Computed values

Ta (#229), bound vacancy–sulfur pair, S neighboring 5 Ta, incl. vacancy formation, μ_S from H2S with H2 as product by RPBE on rescaled r2SCAN geometries (remark: not checked against measurements) -> heat of solution without zero-point correction 0.63 eV, ΔE_sol (with r2SCAN ZPE correction) 0.54 eV
PtAl2 (#225), point defect Ca_Al by r²SCAN (remark: not checked against measurements) -> solution energy of Ca relative to bulk Ca and bulk Al 1.17 eV